Calculated properties

## V5As4 (vanadium arsenide) in I4/m, no. 87
r2SCAN results
states at the Fermi level: 0.49 per eV per atom

## Mn8Sn2B3 in Pmmn
r2SCAN results
states at the Fermi level: 0.41 per eV per atom

## Nb-V-Ir compound Nb3VIr4 in P2/m, no. 10
r2SCAN results
states at the Fermi level: 0.71 per eV per atom

## Hf-Cu-Zn compound Hf2Cu5Zn5 in Pmmm, no. 47
r2SCAN results
states at the Fermi level: 0.30 per eV per atom